DFT results

clean Ge(111) 2×2 surface with Ge adatoms, reaction SiH3Cl(g) → SiH2Cl* + H* (dissociative adsorption; SiH2Cl goes to the Ge rest atom and H to the Ge adatom) at an adatom and the nearest rest atom (bare Ge and bare Ge), surface cell area 1.66 nm² by rev-vdW-DF2//r²SCAN+rVV10 (remark: r2SCAN+rVV10 missed its lab check on barriers) → activation barrier (from the adsorbed state) 0.72 eV, transition-state energy (relative to the separated reactants) 0.41 eV, reverse barrier 0.40 eV, overall barrier (largest rise from any state to a later one) 0.72 eV
bare Ni(111), reaction TiCl4 → TiCl3* + Cl* (dissociative adsorption), 0.83 nm² cell by rev-vdW-DF2//r²SCAN+rVV10 (remark: r2SCAN+rVV10 missed its lab check on barriers) → activation barrier (from the adsorbed state) 0.17 eV, transition-state energy (relative to the separated reactants) -1.78 eV, reverse barrier (from an intermediate) 0.29 eV, overall barrier (largest rise from any state to a later one) 0.25 eV
hydroxylated β-Ga2O3(010), with 5.8 terminal OH and 5.8 bridging OH per nm², reaction O-H* + Ga(NMe2)3 → O-Ga(NMe2)2* + HNMe2 (first ligand exchange), 1.37 nm² cell by r²SCAN+rVV10 (remark: this method missed its lab check on barriers; a higher saddle may lie on the way; the saddle covers only a later part of the step) → activation barrier (from the start of the path) 0.31 eV, transition-state energy (relative to the separated reactants) -1.70 eV, overall barrier (largest rise from any state to a later one, desorption included) 0.31 eV
H-terminated Si(111) (one H per surface Si atom), etch step (*Si)SiI3 + HF(g) → *SiH + SiI3F(g) (HF breaking the last Si-Si back bond), 1.15 nm² supercell by HSE06-D3(BJ)//r²SCAN+rVV10 (remark: r2SCAN+rVV10 missed its lab check on barriers; a lower path may exist) → activation barrier (from the adsorbed state) 2.25 eV, transition-state energy (relative to the separated reactants) 2.04 eV, reverse barrier (from the adsorbed products) 2.87 eV
bare anatase TiO2(001), etch step (*Cl)2(*O)TiCl2 → the surface without it + TiCl4(g) (TiCl4 leaving; once the site has reacted with 4 HCl), 1.28 nm² cell by ωB97M-V//r²SCAN+rVV10 (remark: not checked against measurements; it's only for a move to another site; the saddle may be that of another motion; the surface is metastable, as it has a lower form) → activation barrier 1.26 eV, reverse barrier (from the adsorbed products) 0.16 eV
amorphous SiO2 with 4.1 F per nm², ligand transfer F* + HBr → Br* + HF, which hands Br to a top Si atom (originally bonded to 3 O and 1 F), 1.45 nm² cell by HSE06-D3(BJ)//r²SCAN+rVV10 (remark: r2SCAN+rVV10 missed its lab check on barriers; one patch of a glass that a learned potential made; the surface is metastable, as it has a lower form) → activation barrier (from the adsorbed state) 1.94 eV, transition-state energy (relative to the separated reactants) 1.57 eV, reverse barrier (from the adsorbed products) 1.20 eV, overall barrier (largest rise from any state to a later one, desorption included) 1.94 eV
clean (110)-oriented GaAs surface, reaction Si2H6(g) → SiH3* + SiH3* (dissociative adsorption; SiH3 goes to the Ga atom and SiH3 to the As atom) at two bonded surface atoms (bare Ga and bare As), surface cell area 1.35 nm² by ωB97M-V//r²SCAN+rVV10 (remark: r2SCAN+rVV10 missed its lab check on barriers) → activation barrier (from the adsorbed state) 1.41 eV, transition-state energy (relative to the separated reactants) 0.90 eV, reverse barrier 2.05 eV, overall barrier (largest rise from any state to a later one) 1.41 eV
clean InAs(110), reaction Si2H6(g) → SiH3* + SiH3* (dissociative adsorption; SiH3 goes to the In atom and SiH3 to the As atom) at two bonded surface atoms (bare In and bare As), 1.57 nm² cell by RPBE//r²SCAN+rVV10 (remark: r2SCAN+rVV10 missed its lab check on barriers) → activation barrier (from the adsorbed state) 1.35 eV, transition-state energy (relative to the separated reactants) 1.58 eV, reverse barrier 1.66 eV, overall barrier (largest rise from any state to a later one) 1.58 eV
β-Si$_3$N$_4$(0001) slab with 6.0 NH$_2$ and 6.0 NH surface sites per nm², reaction N-H* + BMe3 → N-BMe2* + CH4 (first ligand exchange), 1.50 nm² surface cell by r²SCAN+rVV10 (remark: this method missed its lab check on barriers) → activation barrier (from the adsorbed state) 1.51 eV, transition-state energy (relative to the separated reactants) 0.66 eV, reverse barrier (from the adsorbed products) 2.19 eV, overall barrier (largest rise from any state to a later one, desorption included) 1.51 eV
otherwise clean 2×1 surface of fully strained Si$_{0.5}$Ge$_{0.5}$(001) on Si, in-plane strain −2.0%, reaction GaCH3* → Ga* + CH3* (decomposition of an adsorbed fragment; the group's CH3 moves to a surface Ge atom that is two bonds from its site) bridging the two atoms of one dimer (Si and Si), surface cell area 2.36 nm² by HSE06-D3(BJ)//r²SCAN+rVV10 (remark: r2SCAN+rVV10 missed its lab check on barriers; one random arrangement of the alloy; the surface rearranged as it relaxed) → activation barrier (from the start of the path) 1.06 eV, reverse barrier 1.61 eV
InN(000$\bar{1}$):H, reaction GaH(g) + H* → GaH2* (insertion in a surface bond) at a surface N atom, three-quarters of the surface atoms H-terminated, A = 1.30 nm² per cell by rev-vdW-DF2//r²SCAN+rVV10 (remark: not checked against measurements) → activation barrier (from the adsorbed state) 1.23 eV, transition-state energy (relative to the separated reactants) -0.18 eV, reverse barrier 1.06 eV
hydrogenated amorphous carbon (a-C:H) with 36% H (modelled as C96H54), reaction C-C + HBr → C-Br + H-C of one molecule with one C-C bond, at one 1.58 Å bond picked for a low transition state, with the attacked C bonded to 4 C, and the leaving C to 1 H and 2 C at angles of 110° and 125° to the bond by rev-vdW-DF2 on r²SCAN+rVV10 geometries (remark: barely checked against measurements; the glass is a bond-switching model; probably about 0.2 eV too low, to judge by coupled cluster on molecules; the molecule is no longer intact at the start; a higher saddle may lie on the way) → activation barrier (from the molecule's lowest state beside the bond) 1.78 eV
otherwise adsorbate-free AlN(11$\bar{2}$0), reaction Cl* + H* → HCl(g) (recombinative desorption) at two bonded surface atoms (Al-Cl and N-H), 1.07 nm² surface cell by RPBE//r²SCAN+rVV10 (remark: r2SCAN+rVV10 missed its lab check on barriers; a lower path may exist; no saddle was found) → activation barrier 2.03 eV
YF$_3$ (010) surface, ligand transfer F* + Si(CH3)4 → CH3* + SiF(CH3)3, which hands CH3 to a top Y atom (originally bonded to 8 F), surface unit cell of 1.66 nm² by HSE06-D3(BJ)//r²SCAN+rVV10 (remark: r2SCAN+rVV10 missed its lab check on barriers) → activation barrier (from the adsorbed state) 2.29 eV, transition-state energy (relative to the separated reactants) 1.80 eV, reverse barrier (from the adsorbed products) 1.30 eV, overall barrier (largest rise from any state to a later one, desorption included) 2.29 eV
amorphous LaAlO3, reaction Al-O + H2 → Al-H + H-O of one molecule with one Al-O bond, at one 1.78 Å bond picked as typical, with the attacked Al bonded to 4 O, and the leaving O to 2 Al and 1 La at angles of 114° and 122° to the bond by r²SCAN on r²SCAN+rVV10 geometries (remark: barely checked against measurements; a learned potential made the glass; other bonds change too; probably about 0.2 eV too low, to judge by coupled cluster on molecules; the search is unsure in glasses with a metal; includes the molecule's move from another atom, where it may react more easily) → activation barrier (from the molecule's lowest state beside the bond) 2.01 eV
4H-SiC(000-1), with one H on each top C atom, etch step (*Si)3CH + H(g) → (*Si)2CH2 + *Si• (H• breaking the C-Si back bond, from the C side), 0.98 nm² cell by rev-vdW-DF2//r²SCAN+rVV10 (remark: r2SCAN+rVV10 missed its lab check on barriers; a lower path may exist; on the hexagonally stacked one of this polytype's two terraces; semilocal DFT tends to lower or remove radicals' barriers) → activation barrier (from the adsorbed state) 0.92 eV, transition-state energy (relative to the separated reactants) 0.83 eV, reverse barrier 0.61 eV, overall barrier (largest rise from any state to a later one) 0.92 eV